compound & case & method & remark & initial-state O 1s binding-energy shift (relative to its element's mean in the defect-free film) [eV] & initial-state O 1s binding-energy shift (relative to the same atom without the defect) [eV] \\
\hline
amorphous InGaZnO4 of low density (4.75 g/cm³) & O atom (of a hydroxyl; neighbours Ga at 1.96 Å (which has 4 O), In at 2.20 Å (6 O), In at 2.49 Å (6 O); H at 0.982 Å; 0.98 Å from the defect) at interstitial H (charge +1; as a hydroxyl; nearest metals Zn at 2.4 Å, Ga at 2.5 Å, Ga at 2.6 Å, In at 2.8 Å and In at 3.0 Å) & DFT-r2SCAN & not checked against measurements; a learned potential made the glass; includes a lasting rearrangement of the glass; without the cell's charged background, about 0.2 eV higher per unit of positive charge; with the core hole its sign may differ & 1.13 & 1.37 \\
amorphous In2O3 & O atom (bonded to 4 In; 3.78 Å from the defect) at an O vacancy holding one H (charge -1; as H on metal; the missing O was bonded to 3 In; nearest metals In at 2.1 Å, In at 2.4 Å, In at 2.5 Å, In at 3.2 Å and In at 3.6 Å) & DFT-r2SCAN & not checked against measurements; a learned potential made the glass; it may ionize in a larger cell; metals trap two of the electrons, and in HSE06 such forms are almost never as stable as charge +1; includes a lasting rearrangement of the glass; without the cell's charged background, about 0.2 eV higher per unit of positive charge; with the core hole its sign may differ & -0.03 & 0.18 \\
amorphous In-Ga-Zn oxide (In:Ga:Zn = 10:1:1) & O atom (bonded to 3 In; 3.08 Å from the defect) at an O vacancy holding two H (charge +2; as one H on metal and a hydroxyl; the missing O was bonded to 3 In and 1 Zn; nearest metals In at 1.9 Å, In at 2.3 Å, Zn at 2.6 Å, In at 2.8 Å and In at 3.4 Å) & DFT-r2SCAN & not checked against measurements; a learned potential made the glass; without the cell's charged background, about 0.2 eV higher per unit of positive charge; with the core hole its sign may differ & 0.24 & 0.26 \\
amorphous mixed oxide of indium, gallium and zinc in the atomic proportions 2:1:1 & O atom (bonded to 3 In; 2.67 Å from the defect) at interstitial H (charge -1; as H on metal; nearest metals In at 1.8 Å, In at 1.9 Å, Ga at 2.8 Å, In at 3.4 Å and Ga at 3.5 Å) & DFT-r2SCAN & not checked against measurements; a learned potential made the glass; usually not the lowest form at this charge; without the cell's charged background, about 0.2 eV higher per unit of positive charge; with the core hole its sign may differ & -0.67 & -0.16 \\
amorphous mixed oxide of indium, gallium and zinc in the atomic proportions 3:1:1 & O atom (bonded to 2 In, 1 Ga and 1 Zn; 3.59 Å from the defect) at interstitial H (charge +1; as a hydroxyl; nearest metals In at 2.6 Å, In at 2.7 Å, In at 2.8 Å, Ga at 2.8 Å and In at 3.0 Å) & DFT-r2SCAN & not checked against measurements; a learned potential made the glass; without the cell's charged background, about 0.2 eV higher per unit of positive charge; with the core hole its sign may differ & 0.71 & 0.07 \\
amorphous mixed oxide of indium, gallium and zinc in the atomic proportions 1:1:4 & O atom (bonded to 1 Ga and 3 Zn; 3.61 Å from the defect) at interstitial H (charge +1; as a hydroxyl; nearest metals In at 2.5 Å, Zn at 2.5 Å, Zn at 2.5 Å, Zn at 2.7 Å and In at 2.8 Å) & DFT-r2SCAN & not checked against measurements; a learned potential made the glass; includes a lasting rearrangement of the glass; without the cell's charged background, about 0.2 eV higher per unit of positive charge; with the core hole its sign may differ & 0.29 & 0.25 \\
amorphous oxide of In and Zn in the atomic ratio 1:1 & O atom (bonded to 3 In and 1 Zn; 2.86 Å from the defect) at an O vacancy (charge +2; the missing O was bonded to 2 In and 1 Zn; nearest metals In at 2.1 Å, Zn at 2.2 Å, In at 2.3 Å, Zn at 2.9 Å and In at 2.9 Å) & DFT-r2SCAN & not checked against measurements; a learned potential made the glass; without the cell's charged background, about 0.2 eV higher per unit of positive charge; with the core hole its sign may differ & 0.27 & 0.20 \\
amorphous mixed oxide of indium, gallium and zinc in the atomic proportions 3:1:2 & O atom (bonded to 3 In and 1 Zn; 3.46 Å from the defect) at an O vacancy holding one H (charge +1; as H on metal; the missing O was bonded to 4 In; nearest metals In at 2.0 Å, In at 2.3 Å, In at 2.4 Å, In at 2.4 Å and In at 3.4 Å) & DFT-r2SCAN & not checked against measurements; a learned potential made the glass; the structure isn't a minimum in HSE06; includes a lasting rearrangement of the glass; without the cell's charged background, about 0.2 eV higher per unit of positive charge; with the core hole its sign may differ & 0.08 & 0.06 \\
amorphous oxide of In and Ga in the atomic ratio 3:1 & O atom (bonded to 3 In and 1 Ga; 2.72 Å from the defect) at interstitial H (charge -1; as H on metal; nearest metals In at 1.7 Å, Ga at 2.3 Å, In at 3.0 Å, Ga at 3.2 Å and Ga at 3.2 Å) & DFT-r2SCAN & not checked against measurements; a learned potential made the glass; the structure isn't a minimum in HSE06; usually not the lowest form at this charge; includes a lasting rearrangement of the glass; without the cell's charged background, about 0.2 eV higher per unit of positive charge; with the core hole its sign may differ & 0.41 & 0.05 \\
amorphous In-Ga oxide (In:Ga = 2:1) & O atom (bonded to 1 In and 2 Ga; to 2 In and 2 Ga without the defect; 3.18 Å from the defect) at interstitial H (charge +1; as a hydroxyl; nearest metals In at 2.5 Å, In at 2.6 Å, Ga at 2.6 Å, In at 2.6 Å and In at 2.7 Å) & DFT-r2SCAN & not checked against measurements; a learned potential made the glass; without the cell's charged background, about 0.2 eV higher per unit of positive charge; with the core hole its sign may differ & 0.49 & 0.09 \\
amorphous mixed oxide of indium, gallium and zinc in the atomic proportions 3:2:1 & O atom (neighbours Ga at 1.82 Å (which has 4 O), Zn at 2.05 Å (4 O), Zn at 2.12 Å (5 O), In at 2.18 Å (5 O); 2.57 Å from the defect) at an O vacancy (charge 0; the missing O was bonded to 2 In and 1 Ga; nearest metals In at 1.7 Å, In at 1.8 Å, Ga at 2.4 Å, In at 3.0 Å and Ga at 3.4 Å) & DFT-r2SCAN & not checked against measurements; a learned potential made the glass; with the core hole its sign may differ & 0.33 & 0.41 \\
amorphous mixed oxide of indium, gallium and zinc in the atomic proportions 5:1:3 & O atom (bonded to 2 In, 1 Ga and 1 Zn; 3.59 Å from the defect) at an O vacancy holding one H (charge -1; as H on metal; the missing O was bonded to 2 In, 1 Ga and 1 Zn; nearest metals In at 1.8 Å, In at 1.9 Å, In at 2.7 Å, In at 3.3 Å and Ga at 3.6 Å) & DFT-r2SCAN & not checked against measurements; a learned potential made the glass; it may ionize in a larger cell; metals trap two of the electrons, and in HSE06 such forms are almost never as stable as charge +1; without the cell's charged background, about 0.2 eV higher per unit of positive charge; with the core hole its sign may differ & 0.35 & -0.06 \\
amorphous mixed oxide of indium, gallium and zinc in the atomic proportions 4:2:3 & O atom (bonded to 3 In; 3.11 Å from the defect) at an O vacancy holding one H (charge -1; as H on metal; the missing O was bonded to 1 In, 1 Ga and 1 Zn; nearest metals Zn at 1.8 Å, In at 1.8 Å, In at 2.8 Å, In at 2.9 Å and Ga at 3.1 Å) & DFT-r2SCAN & not checked against measurements; a learned potential made the glass; metals trap two of the electrons, and in HSE06 such forms are almost never as stable as charge +1; without the cell's charged background, about 0.2 eV higher per unit of positive charge; with the core hole its sign may differ & -0.33 & -0.15 \\
amorphous In-Ga-Zn oxide (In:Ga:Zn = 1:3:2) & O atom (bonded to 2 Ga and 1 Zn; 3.65 Å from the defect) at interstitial H (charge -1; as a hydroxyl; nearest metals Ga at 2.4 Å, Ga at 2.5 Å, Ga at 2.5 Å, Ga at 2.7 Å and In at 3.3 Å) & DFT-r2SCAN & not checked against measurements; a learned potential made the glass; it may ionize in a larger cell; metals trap two of the electrons, and in HSE06 such forms are almost never as stable as charge +1; without the cell's charged background, about 0.2 eV higher per unit of positive charge; with the core hole its sign may differ & 0.08 & 0.09 \\
amorphous In-Ga-Zn oxide (In:Ga:Zn = 2:1:3) & O atom (bonded to 2 In, 1 Ga and 1 Zn; 3.85 Å from the defect) at an O vacancy (charge 0; the missing O was bonded to 1 In, 1 Ga and 2 Zn; nearest metals Zn at 1.7 Å, In at 1.7 Å, Ga at 2.0 Å, Zn at 2.4 Å and Zn at 3.5 Å) & DFT-r2SCAN & not checked against measurements; a learned potential made the glass; it may ionize in a larger cell; includes a lasting rearrangement of the glass; with the core hole its sign may differ & 0.37 & -0.41 \\
amorphous In-Ga-Zn oxide (In:Ga:Zn = 1:4:1) & O atom (bonded to 1 In and 2 Ga; 3.91 Å from the defect) at interstitial H (charge +1; as a hydroxyl; nearest metals Ga at 2.5 Å, Zn at 2.5 Å, In at 3.0 Å, Ga at 3.4 Å and In at 3.4 Å) & DFT-r2SCAN & not checked against measurements; a learned potential made the glass; without the cell's charged background, about 0.2 eV higher per unit of positive charge; with the core hole its sign may differ & -0.07 & 0.16 \\
amorphous oxide of In and Ga in the atomic ratio 1:5 & O atom (bonded to 1 In and 2 Ga; 3.43 Å from the defect) at an O vacancy (charge +2; the missing O was bonded to 1 In and 2 Ga; nearest metals Ga at 2.0 Å, In at 2.4 Å, Ga at 2.5 Å, Ga at 3.4 Å and Ga at 3.7 Å) & DFT-r2SCAN & not checked against measurements; a learned potential made the glass; the structure isn't a minimum in HSE06; includes a lasting rearrangement of the glass; without the cell's charged background, about 0.2 eV higher per unit of positive charge; with the core hole its sign may differ & 0.07 & 0.04 \\
amorphous oxide of In and Ga in the atomic ratio 1:1 & O atom (bonded to 2 In and 1 Ga; 2.54 Å from the defect) at interstitial H (charge +1; as a hydroxyl; nearest metals In at 2.6 Å, In at 2.7 Å, Ga at 2.8 Å, In at 2.8 Å and Ga at 2.9 Å) & DFT-r2SCAN & not checked against measurements; a learned potential made the glass; without the cell's charged background, about 0.2 eV higher per unit of positive charge; with the core hole its sign may differ & -0.36 & 0.06 \\
amorphous mixed oxide of indium, gallium and zinc in the atomic proportions 1:3:6 & O atom (bonded to 1 In, 1 Ga and 2 Zn; 3.47 Å from the defect) at interstitial H (charge -1; as a hydroxyl; nearest metals Zn at 2.5 Å, Zn at 2.6 Å, In at 2.7 Å, Ga at 3.0 Å and Zn at 3.0 Å) & DFT-r2SCAN & not checked against measurements; a learned potential made the glass; it may ionize in a larger cell; metals trap two of the electrons, and in HSE06 such forms are almost never as stable as charge +1; includes a lasting rearrangement of the glass; without the cell's charged background, about 0.2 eV higher per unit of positive charge; with the core hole its sign may differ & 0.05 & -0.25 \\
amorphous oxide of Ga and Zn in the atomic ratio 1:2 & O atom (neighbours Ga at 1.86 Å (which has 4 O), Ga at 1.91 Å (4 O), Zn at 2.05 Å (4 O), Zn at 2.05 Å (4 O); 3.43 Å from the defect) at an O vacancy (charge +2; the missing O was bonded to 1 Ga and 2 Zn; nearest metals Zn at 2.5 Å, Zn at 2.5 Å, Ga at 2.9 Å, Ga at 3.1 Å and Ga at 3.4 Å) & DFT-r2SCAN & not checked against measurements; a learned potential made the glass; includes a lasting rearrangement of the glass; without the cell's charged background, about 0.2 eV higher per unit of positive charge; with the core hole its sign may differ & 0.53 & 0.58 \\